With PET-OMAD-S (machine-learned potential), we obtain for a (1 1 0) slab of Y2TeSe in #99 (14.5-Å-thick slab) (remark: doubtful) a surface energy of 0.3 J/m2.

With hybrid DFT (HSE06), we obtain for Ru2GeSi in #225 a density of states within about 0.2 eV of the Fermi level of 0.122 states/eV per atom.

With DFT-PBEsol, we obtain for Ti substituting for Zr in ZrNi2Si2 in I4/mmm (1 in 5) a density of states within about 0.4 eV of the Fermi level of 0.635 states/eV per atom.

With SevenNet-l3i5 (machine-learned potential), we obtain for a neutral P-on-Pd antisite (4-fold site) in La2Pd4P3 in C2 (36-atom cell, from the pure elements) a formation energy of 1.3 eV.

Calculations on Mn_Cu in CuAl7 in #123 (1/8 substitution) with hybrid DFT (HSE06) (remark: doubtful) yield a net spin moment of the cell of 4.052 μB.

Calculations on a (1 0 0) slab of La3Pt3Ni in #44 (10.1-Å-thick slab) with hybrid DFT (HSE06) yield a density of states within about 0.2 eV of the Fermi level of 0.449 states/eV per atom.

Calculations on neutral Vac_Rb (site 2 of 3) in Rb3KCu2P2 in #6 (32-atom supercell, referenced to the pure elements) with DFT (r2SCAN) yield a formation energy of 1.0 eV.

With hybrid DFT (HSE06), we obtain for SrMgAgAl2 in #44 a theoretical band gap of 0.0 eV.